- the reaction MoO(acac)2(OH)* → MoO2(acac)2* + H* on Mo(111), acac: acetylacetonate: harmonic transition-state theory on rev-vdW-DF2 (remark: this method missed its lab check on barriers; the barrier may be far too high, as the path may not begin at the reactant's lowest pose) log10 of the backward rate constant in site⁻¹ s⁻¹ at 300 °C and unit coverages 1.4
- a-Al<sub>2</sub>O<sub>3</sub> with F coverage of 7.2 nm⁻², C atom (bonded to 2 F and C; C-F 1.30 Å, C-C 1.33 Å) of intact adsorbed hexafluorobutadiene, surface concentration Γ = 0.90 nm⁻²: HSE06 ΔSCF on r2SCAN+rVV10 geometries (remark: not checked against measurements; one small patch, and a learned potential made the glass; the surface is metastable, as it has a lower form) C 1s core-level shift (CLS) from the line of C with bonds to 2 F and to C in gas-phase C<sub>4</sub>F<sub>6</sub> 0.80 eV
- hydroxylated monoclinic ZrO<sub>2</sub>(-111) surface (4.5 bridging OH/nm²), surface O atom (bonded to H and Zr, and to Hf of the adsorbate; 0.9 Å above the adsorbate-free surface's top heavy atom) beside intact adsorbed HfI4, surface concentration Γ = 0.75 nm⁻²: r2SCAN+rVV10 (remark: a bond of the surface opens) length of the O–H bond 0.96 Å, length of the O–Zr bond 2.17 Å, surface–adsorbate O–Hf bond length 2.09 Å
- wurtzite GaN (P63mc), In on Ga's site next to a vacancy of Ga, charge -1, spin 1, about Cs symmetry, nucleus: Ga with 4 N at 1.92 to 1.95 Å, 1.92 Å from the atom with the most spin, mean of 2 alike: DD-PBE0 on HSE06 geometries ⁶⁹Ga quadrupole coupling constant 11.7 MHz, Voronoi spin population of the atom -0.005 electrons
- Ni(cyclo[CCHCHCHCH])(CH<sub>2</sub>CHCH<sub>2</sub>) adsorbate on the Al-terminated Ni<sub>2</sub>Al<sub>3</sub>(10-11) slab: r2SCAN+rVV10//rev-vdW-DF2 (remark: the same calculation in rev-vdW-DF2 missed its lab check; an adsorbate's ring lies on the surface, and has nearly left its metal) formation energy referenced to solid Ni and gas-phase CH<sub>4</sub> and H<sub>2</sub> 7.50 eV
- tetragonal Al<sub>3</sub>Hf (No. 139), self-supporting film (orientation (101), thickness 1.88 nm), D0₂₂ structure, 21 atomic layers, Al-terminated on both faces with the cut 0.90 Å above the next Al layer, 300 K, current along [010], projected on atomic spheres: r2SCAN (remark: partly reconstructed from the ideal cut) G<sub>layer</sub>/G<sub>total</sub> (ballistic, layer 7 from the top, Hf) 14.1 %, G<sub>layer</sub>/G<sub>total</sub> (ballistic, layer 8 from the top, Al) 1.6 %, G<sub>layer</sub>/G<sub>total</sub> (ballistic, layer 9 from the top, Al) 1.6 %, G<sub>layer</sub>/G<sub>total</sub> (ballistic, layer 10 from the top, Al) 1.4 %, G<sub>layer</sub>/G<sub>total</sub> (ballistic, layer 11 from the top, Hf) 15.0 %
- the reaction HF* → F* + H* on Rh(100): RPBE//rev-vdW-DF2 (remark: not checked against measurements) reaction energy at infinite separation of the adsorbed species -0.19 eV
- Si(111) with one Cl on each top Si atom, etch step (*Si)3SiCl + Br(g) → (*Si)2SiBrCl + *Si• (Br• breaking the Si-Si back bond), 1.15 nm^2 surface supercell: r2SCAN+rVV10 (remark: this method missed its lab check on barriers; semilocal DFT tends to lower or remove radicals' barriers) intrinsic barrier from the adsorbed state 0.98 eV, activation barrier in the reverse direction 0.41 eV
- 4H-silicon carbide (No. 186), pair made of Mg on the Si site and Cl on the C site, 4H polytype, charge +1, Cs symmetry, local vibrational mode: the only one, mostly of atoms other than the defect's Mg: r2SCAN (remark: the structure may be metastable in r2SCAN; may lie within the host's longitudinal optical band) harmonic frequency ω 969 cm-1
- AlN(0001), with OH on three in four of the top Al atoms and H2O on the rest, etch step *Al + *OH + HCl(g) → *Al-Cl + H2O(g) (HCl turning OH into H2O), 1.00 nm² cell: HSE06-D3(BJ)//r2SCAN+rVV10 (remark: not checked against measurements; a higher saddle may lie on the way; includes a rearrangement after desorption; other bonds change too; the polar slab has an unscreened field; the saddle covers only a later part of the step; the saddle may be that of another motion; the surface is metastable, as it has a lower form) max(E<sub>later</sub> − E<sub>earlier</sub>) over all pairs of states on the reaction pathway, desorption included 0.51 eV
- a single Ti adatom at an A step (with a square microfacet) of Ir(111): PBEsol (remark: the same calculation in r2SCAN+rVV10 missed its lab check on metal adatoms) adsorption energy at the step foot, relative to the free atom (negative = bound) -8.457 eV
- added Ti atom in a-HfAl<sub>2</sub>O<sub>5</sub>, E<sub>F</sub> at midgap: DD-PBE0 on r2SCAN geometries (remark: not checked against measurements; a learned potential made the glass) stable charge state q 4 e
- Ge(110), with one H on each top Ge atom, etch step (*Ge)(*GeH)2GeF + HF(g) + H2O(g) → (*GeH)2GeF2 + *GeH + H2O(g) (HF breaking the Ge-Ge back bond, with H2O as the proton's relay), 1.36 nm² cell: r2SCAN+rVV10 outward dipole difference per cell, μ<sub>final</sub> − μ<sub>initial</sub>, between the surfaces after and before the step, with any gaseous product desorbed -0.27 e Å
- amorphous 2:3:1 indium-gallium-zinc oxide, O atom (bonded to 1 In, 1 Ga and 2 Zn; 3.13 Å from the defect) at interstitial H (charge -1; as H on metal; nearest metals Zn at 1.6 Å, Zn at 1.8 Å, In at 2.6 Å, Ga at 3.1 Å and Ga at 3.4 Å): r2SCAN (remark: such values missed their lab check; a learned potential made the glass; usually not the lowest form at this charge; includes a lasting rearrangement of the glass) ¹⁷O quadrupole coupling C_Q (eQV_zz/h) 1.91 MHz, quadrupole asymmetry parameter η 0.69
- wurtzite ZnO(10-10) face after fluorination to 11.9 F atoms per nm², surface O atom (bonded to 4 Zn; 1.7 Å below the adsorbate-free surface's top heavy atom) beside reacted HBr (split into Br (on Zn) and H (on O)), surface concentration Γ = 0.75 nm⁻²: PBEsol ΔSCF on r2SCAN+rVV10 geometries (remark: its lab check passed, but had no case like this; the surface is metastable, as it has a lower form; other products may be lower) binding energy E<sub>b</sub> of the oxygen 1s level with respect to the vacuum level of the surface without adsorbates (calibrated to one measured line) 536.95 eV, XPS chemical shift of O 1s from the substrate component -0.24 eV
- MoCl<sub>4</sub> + PH<sub>3</sub> → Mo(PH<sub>2</sub>)Cl<sub>3</sub> + HCl (gas-phase protonolysis): transition-state theory with Eckart tunneling on CCSD(T)//ωB97X-D3(BJ) (remark: the same calculation in ωB97M-V missed its lab check on rates; its basis overbinds saddles with such heavy atoms, so the barrier is probably too low) log₁₀ of the rate coefficient in cm³ molecule⁻¹ s⁻¹ at 100 °C in the high-pressure limit -26.1, log₁₀ of the rate coefficient in cm³ molecule⁻¹ s⁻¹ at 200 °C in the high-pressure limit -23.3, log₁₀ of the rate coefficient in cm³ molecule⁻¹ s⁻¹ at 300 °C in the high-pressure limit -21.5, log₁₀ of the rate coefficient in cm³ molecule⁻¹ s⁻¹ at 400 °C in the high-pressure limit -20.1